Computed values

Formula, Symmetry, Case, Method, Remark, Result
single Ge adatom supported on a MoTe2 monolayer sheet, -, -, transition-state theory on PBEsol with r2SCAN+rVV10's prefactor, "the same calculation in r2SCAN+rVV10 missed its lab check on barriers; the search for paths was incomplete; assumes that the spin changes freely along the path; functionals disagree on its spin; only a scale, as the barrier is under 3 kT", "surface-diffusion hop rate per path, lowest-barrier direction, 25 °C 2e+10 s⁻¹; surface-diffusion hop rate per path, lowest-barrier direction, 100 °C 3.6e+10 s⁻¹; surface-diffusion hop rate per path, lowest-barrier direction, 250 °C 6.7e+10 s⁻¹; surface-diffusion hop rate per path, lowest-barrier direction, 400 °C 9.5e+10 s⁻¹"
"Cl-adsorbed Au(111) (θ = 4.6 Cl/nm², initially adsorbate-free surface)", -, 0.87 nm² supercell, rev-vdW-DF2//r2SCAN+rVV10, r2SCAN+rVV10 missed its lab check on level shifts, surface work function 6.01 eV; ΔΦ relative to the unmodified surface 0.57 eV
interstitial B at the coincidence interface of Al3Sc(111) with Si-terminated 3C-SiC(111), -, "one impurity atom per 1.16 nm², near-coincidence match of 4:13 surface cells, in-plane rotation 13.9°, misfit accommodated by straining SiC 4.1% and 4.1%", r²SCAN, "not checked against measurements; an idealized interface, with no sites tried inside the SiC; the conductor would break within itself first; includes a transfer of charge that parted faces wouldn't have", "bulk-to-free-surface segregation energy of an interstitial solute, bulk Al3Sc to SiC fracture surface (negative ⇒ segregation favoured) -2.00 eV"
IrAl(110)/O-terminated α-quartz SiO2(0001) coincidence interface with Cl substituted on Ir sites, -, "one impurity atom per 1.27 nm², near-coincidence match of 10:6 surface cells, in-plane rotation 0°, misfit accommodated by straining SiO2 1.4% and -0.6%", r²SCAN, "this method missed its lab check; an idealized interface, with no sites tried inside the SiO2; the partner has distorted; the host has moments that may be an artifact; the fracture surfaces are metastable; a lower, rearranged form isn't counted; the conductor would break within itself first; the bare oxygen-rich face may have a lower form", "change in ideal work of separation per segregant atom, Rice-Wang thermodynamic model, segregant on the IrAl fracture surface (negative if embrittling) -1.98 eV; change in work of separation per unit area, solute on the IrAl fracture surface -0.25 J m-2"
CH2CHCH2(ads) → CH2CHCH(ads) + H(ads) on Al/Cu-terminated θ-CuAl2(101), -, -, harmonic transition-state theory on r2SCAN+rVV10//rev-vdW-DF2, the same calculation in rev-vdW-DF2 missed its lab check on barriers, base-10 logarithm of the per-site reverse rate constant in s⁻¹ at 300 °C and unit coverages 4.6
zinc blende SiGe, #216, "cobalt replacing silicon (Co_Si), an ordered alloy, charge -1, spin 1, about Cs symmetry, nucleus: Co with 4 Ge at 2.36 to 2.41 Å, part of the defect and with the most spin", HSE06, -, N↑ − N↓ in the atom's Voronoi cell 2.260 electrons; integrated s spin density inside the atomic PAW sphere 0.017 electrons; net p-electron spin within the atom's projector augmented-wave sphere 0.044 electrons; d-projected spin magnetization within the atom's PAW sphere 2.084 electrons
wurtzite GaN, P63mc, "B on Ga's site next to interstitial N, charge +1, Cs symmetry, atom: the defect's N, with 1 N, 1 B and 1 Ga as neighbours", r²SCAN, -, largest principal self-force constant with all other atoms frozen 61.4 eV/Å²; middle eigenvalue of the on-site force-constant matrix with all other atoms held fixed 12.1 eV/Å²; lowest eigenvalue of the single-atom Hessian (all other atoms frozen) 6.71 eV/Å²
gaseous SnFI2, -, name: fluorodiiodotin, G0W0@ωB97X-D3(BJ)//ωB97X-D3(BJ), not checked against measurements, "E_B of occupied level 7 (numbered from the HOMO, degenerate levels grouped) 11.9 eV; E_B of occupied level 8 (numbered from the HOMO, degenerate levels grouped) 13.4 eV; E_B of occupied level 9 (numbered from the HOMO, degenerate levels grouped) 14.1 eV; E_B of occupied level 10 (numbered from the HOMO, degenerate levels grouped) 14.2 eV; E_B of occupied level 11 (numbered from the HOMO, degenerate levels grouped) 16.4 eV; E_B of occupied level 12 (numbered from the HOMO, degenerate levels grouped) 16.8 eV"
alpha-quartz SiO2, -, "interstitial potassium atom next to zirconium replacing silicon (K_i–Zr_Si), charge +1, atom: K with 8 O at 2.43 to 2.96 Å and 5 Si at 2.99 to 3.13 Å, part of the defect", PBEsol ΔSCF on r2SCAN geometries, "such values missed their lab check, which had only other elements", K 2p core-level binding energy shift relative to interstitial K in charge state +1 -0.11 eV
Si–N bond cleavage by aqueous HF2⁻ in the silicon nitride cluster model SiF3-NHSiH3, -, "microsolvated by 2 extra waters, 1 mol/L etchant, associative route", ωB97M-V/C-PCM//B3LYP-D4, "this method missed its lab check; in ωB97M-V/SMD it lies below a neighboring minimum, so is no barrier from that side", "Gibbs free energy of the second transition state (H transfer) relative to the separated reactants at 25 °C -9.3 kJ/mol; G_rel of TS3 (Si–O formation + H transfer, 25 °C, zero at isolated reactants) 2.6 kJ/mol"
Si(100)-(2×1)-H phase with all dimers doubly occupied as H–Si–Si–H, -, "band of the antisymmetric C-H stretch of CH3 bonded to O (mixed with the symmetric C-H stretch of CH3 bonded to C; 2 modes per cell) at the reacting site after the step Si-H* + Hf(MeCp)2Me(OMe) → Si-Hf(MeCp)2(OMe)* + CH4, 1.2 nm² surface cell", r2SCAN+rVV10, not checked against measurements; the product may have lower forms, infrared intensity per cell for polarization perpendicular to the surface 9.1 km/mol
the reaction SiH3CH3* → SiH2CH3* + H* on Si/Ti-terminated Ti5Si3(0001), -, -, harmonic transition-state theory on optB88-vdW//rev-vdW-DF2, the same calculation in rev-vdW-DF2 missed its lab check on barriers; the program warned about an electronic state; it probably has a faster way to split, log10 of the forward rate constant in s⁻¹ at 200 °C 8.9; log10 of the forward rate constant in s⁻¹ at 300 °C 9.7; log10 of the forward rate constant in s⁻¹ at 400 °C 10.2; base-10 logarithm of the per-site reverse rate constant in s⁻¹ at 300 °C and unit coverages 0.6; log10 of the reactive sticking coefficient at 300 °C 0.0
Mo(N(CH3)2)4 adsorbed on Si-terminated tetragonal MoSi2(112) precovered with 4.8 H per nm², -, supercell area of 1.65 nm², r2SCAN+rVV10//rev-vdW-DF2, the same calculation in rev-vdW-DF2 missed its lab check on clean surfaces, adsorption energy (negative values indicate binding) -3.53 eV
baddeleyite (ZrO2), -, "selenium replacing oxygen (Se_O), charge +1, spin 1/2, on the O site with 3 Zr at a mean 2.09 Å, about C1 symmetry, nucleus: Zr with 6 O at 2.05 to 2.28 Å and 1 Se at 2.54 Å, 2.54 Å from the atom with the most spin", HSE06, this charge is never the stable one; the isotropic part lacks core polarization, Zr-91 spin-dipolar hyperfine constant A_dip (A∥ = A_iso + 2A_dip) -4.86 MHz
RuH2(CO)3···AlH2Cl product complex formed by gas-phase ligand exchange between RuHCl(CO)3 and AlH3, -, S = 0, PW6B95-D3(BJ)//ωB97X-D3(BJ), not checked against measurements, relative enthalpy at 298 K (vs. separated reactants) -276.5 kJ/mol
m-HfO2, -, "barium replacing hafnium next to barium replacing hafnium (Ba_Hf–Ba_Hf), spin-1/2 center with charge -1 and roughly C1 symmetry", HSE06, this charge is never the stable one, spin population summed over all Ba atoms 0.02 electrons; spin population summed over all Hf atoms -0.02 electrons; spin population summed over all O atoms 1.00 electrons
elementary step cyclo[CH(O)CHCH2CH2CHCH]* + O* -> cyclo[CH(O)CHCHCH2CHCH]* + OH* on the Ir(100) surface, -, -, rev-vdW-DF2, -, "C-H bond length in the transition state (breaking bond) 1.38 Å; H–O distance in the transition state, forming bond 1.17 Å; TS imaginary mode frequency with a frozen slab (absolute value) 1223 cm^-1; q_ads(TS), net Bader charge -1.04 e; ZPE correction to the forward barrier -0.19 eV"
TiN(001)/a-SiO2/TiN(001) stack with 1.7 extra O atoms per nm², -, Si atom (bonded to 3 O at 1.61 to 1.71 Å and 1 Si at 2.46 Å; 1.5 Å from the defect's centre; 3.0 Å into the amorphous SiO2 from the electrode's outer plane) at an O vacancy (3.9 Å into the amorphous SiO2 from the electrode's outer plane) in a stack, LAK ΔSCF on r2SCAN geometries, atoms' shifts narrowly missed their lab check; one small model of the interface; the frozen core made Si's shifts 12% too large in test molecules, defect-induced shift in the Si 2p binding energy of the same atom -0.78 eV
hydrolytic cleavage of the molybdenum–oxygen bond of the MoO3 model compound MoO2(OH)-OMoO2OH by H3O⁺ in aqueous acid, -, "no explicit water beyond the model, etchant concentration 1 mol·L⁻¹, hydrolysis mechanism", ωB97M-V/SMD//B3LYP-D4, "this method missed its lab check; includes the metal's uptake of water; the metal may hold too few waters; with so few waters the separated reactants lie too high, so the etchant seems too reactive; forms with a further bridge, which can be much lower, were left out", Gibbs energy change ΔG for forming the prereaction complex from the separated reactants at 25 °C 0.9 kJ/mol; ΔG_PC relative to isolated reactants (T = 25 °C) 43.8 kJ/mol
the aqueous cleavage of the Si-N bond of SiF3-NHBH2 (a cluster model of SiBN) by water (helped by H3PO4), -, "3 further explicit waters, etchant at 1 mol/L, associative path", ωB97M-V/SMD//B3LYP-D4, this method missed its lab check; the change with temperature is unreliable; ωB97M-V's Si-N barriers are far below those from measured etch rates, "overall free-energy barrier ΔG‡ (80 °C, largest climb from the reactants or any earlier minimum) 80.4 kJ/mol; log10 k (Eyring, per bond, k in s⁻¹, 80 °C, 1 M etchant) 1.0; overall free-energy barrier ΔG‡ (160 °C, largest climb from the reactants or any earlier minimum) 98.0 kJ/mol; log10 k (Eyring, per bond, k in s⁻¹, 160 °C, 1 M etchant) 1.1"
Pt, #225, "[011]-oriented step edge on the (100) face, no reconstruction, monolayer-high, from the (5 -1 1) vicinal surface with 6.9 Å wide terraces", r2SCAN+rVV10 on rescaled PBEsol geometries, such dipoles came out smaller than the few measured ones, step-induced dipole moment μ per edge repeat (μ > 0 lowers the work function) 0.068 D
interstitial H near the interface of GeO2 on Ge(110), -, "0.9 Å into the amorphous GeO2 from interface 2, bonded to 1 O at charge +1, bonded to 1 O at charge -1", HSE06, "one site in one model; a metastable level; includes a wider rearrangement of the stack; the H stays a proton, with its electrons on the stack's own atoms; this method missed its lab check", "E(0/-1) − E_V, with E_V of Ge 0.37 eV; trap depth below the Ge conduction band, 0/-1 transition 0.29 eV; E(0/-1) − E_V, with E_V of amorphous GeO2 3.76 eV; E_CBM(a-GeO2) − ε(0/-1) 1.42 eV"
normal As–As bond in the vicinity of the GaAs(001)/Al2O3 interface (GaAs with As termination), -, "1.5 Å into the GaAs from interface 2, the lower As-terminated (001) face of GaAs against Al2O3, total charge 0, reaction: among the atoms of As-As + H2, a step that breaks As-As, As-H, As-H, O-Al and Al-H and forms As-H, As-H and As-H", r²SCAN, "one path at one site in one model; a more direct path may be much lower; more than one step, with one saddle converged; not checked against measurements", energy barrier from the initial state to the transition state 0.88 eV; reverse activation energy 1.21 eV
bare Ru(0001), -, "C atom (bonded to O and 2 C, and to Ru of the surface; C-O 1.30 Å, C-C 1.46 to 1.49 Å, C-surface Ru 2.48 Å) of intact adsorbed Ru(acac)3, coverage 0.63 per nm²", r2SCAN on r2SCAN+rVV10 geometries, "partly dissociated, with a bond stretched by over 18%", "Q_Bader of C (ground state) 0.66 e; QTAIM charge of C in the presence of the core hole, including the hole's charge -0.47 e; extra electrons in the adsorbate's Bader volumes with the core hole relative to the ground state (overestimate of charge transfer) 0.93"
amorphous indium zinc oxide with an atomic In:Zn ratio of 5:1, -, "O atom (bonded to 4 In; 3.61 Å from the defect) at an O vacancy holding two H (charge +2; as one H on metal and a hydroxyl; the missing O was bonded to 3 In; nearest metals In at 2.0 Å, In at 2.3 Å, In at 2.7 Å, Zn at 2.8 Å and In at 3.5 Å)", r²SCAN, "such values missed their lab check; a learned potential made the glass; the sign means little, as η is near 1", C_Q(¹⁷O) 3.01 MHz; η (EFG) 0.94
LiNbO3, R3c, "cleavage on the (10-11) plane, LiNbO3-type structure, a corrugated cut whose sides interlock by 0.60 Å, with O outermost on both sides", r²SCAN, "not checked against measurements; this cut was chosen for its relaxed work, and a flat one may break fewer bonds", maximum traction under rigid separation 27.2 GPa; crack opening at the maximum of the traction–separation curve 0.66 Å
MoN, #62, "interstitial fluorine atom (F_i), fluorine in its most stable position, adjacent to 3 Mo and 4 N, with off-site displacement of host N", r²SCAN, -, ħω_min of the three F normal modes (frozen host) 57 meV; ħω_2 of F in the frozen host (ω_1 ≤ ω_2 ≤ ω_3) 62 meV; highest F vibrational frequency ħω in the rigid-lattice approximation 64 meV
"O_i near the SiO2/Si0.75Ge0.25(001) interface, Si0.75Ge0.25 strained to Si", -, "d = 0.1 Å from interface 1 into Si0.75Ge0.25, q = 0: 2 Si neighbours, q = -2: 2 Si neighbours", HSE06, one site in one model; a metastable level; its rebonding leaves an atom further out short of a bond; this method missed its lab check, "energy of the -1/-2 transition level relative to the valence-band edge of Si0.75Ge0.25 0.78 eV; depth of the (-1/-2) level below the Si0.75Ge0.25 conduction band minimum 0.14 eV; E(-1/-2) − E_V, with E_V of amorphous SiO2 4.52 eV; E_CBM(a-SiO2) − ε(-1/-2) 2.95 eV"
Ru occupying Co sites at the coincidence-lattice interface of B20-structured CoSi(001) against Ti-terminated TiN(111), -, "one impurity atom per 1.15 nm², near-coincidence match of 6:15 surface cells, in-plane rotation 0°, misfit accommodated by straining TiN 1.5% and -2.4%", GGA-PBEsol, "not checked against measurements; an idealized interface, with no sites tried inside the TiN; the interface was relaxed in a higher electronic state", solute segregation energy to the energetically preferred site from a substitutional site in bulk CoSi (negative if bound) -0.80 eV
tetragonal (P42/nmc) Hf0.5Zr0.5O2 co-doped with 6.25 at.% Mg and 12.5 at.% Ta (cation basis), -, "fully relaxed, single Hf13Zr13Ta4Mg2O64 SQS", r²SCAN, "not checked against measurements; the tetragonal cell is distorted, and is tetragonal only on average", shortest pseudocubic lattice parameter 5.052 Å; intermediate axis length of the pseudocubic unit cell 5.068 Å; largest pseudocubic lattice parameter 5.210 Å
WC, #187, "isostructural with WC, tensile axis [2-1-10], superposed isotropic pressure held at 4 GPa, remaining stresses relaxed, stress and strain with respect to the hydrostatically compressed crystal", r²SCAN, -, ΔH at tensile strain ε = 30% 924.0 meV per atom
(V_O + H) near the interface of monolayer WS2 with an overlying amorphous HfO2 film, -, at a depth of 1.1 Å in amorphous HfO2 from interface 1, HSE06+D3(BJ), one site in one model; the defect moves or rebonds away from this site; a lower structure may be missing; the passivant doesn't stay bonded at the defect; includes a wider rearrangement of the stack; not checked against measurements, passivation reaction energy (negative if exothermic) exchanging atoms with H2 molecules at a Fermi level at mid-gap of monolayer WS2 -0.92 eV